DFT results

## HfZrO₄ (HZO) (space group Pc, no. 7), complex of a substitutional magnesium impurity at the hafnium site and a substitutional carbon impurity at the oxygen site, polar orthorhombic phase, Hf and Zr in alternate (001) planes, charge -1, spin 1/2, on the O site with 2 Hf and 1 Zr at a mean 2.11 Å, about C1 symmetry, nucleus: Zr with 6 O at 2.06 to 2.44 Å and 1 C at 2.31 Å, 2.31 Å from the atom with the most spin
DD-PBE0 on HSE06 geometries results
⁹¹Zr quadrupole coupling constant CQ: 34.7 MHz
Voronoi atomic spin population ρ: 0.041 electrons